Simulation summary

the elementary step Al(CH3)2F* + * → Al(CH3)2* + F* on Pt(111) was studied in harmonic transition-state theory on rev-vdW-DF2 (remark: this method missed its lab check on barriers; a bond is so stretched that an adsorbate may be little more than its pieces; the barrier may be far too high, as the path may not begin at the reactant's lowest pose; a reactant or product has no intact minimum), where its base-10 logarithm of the forward reaction rate constant in s⁻¹ at 200 °C equals -4.3, its base-10 logarithm of the forward reaction rate constant in s⁻¹ at 300 °C equals -1.3 and its base-10 logarithm of the forward reaction rate constant in s⁻¹ at 400 °C equals 0.8.